Simulation summary

[GW (G0W0@HSE06)] orthorhombic Pb3ZrTi2O9 (space group #65), P = 6 GPa: calculated E_g (direct) = 3.559 eV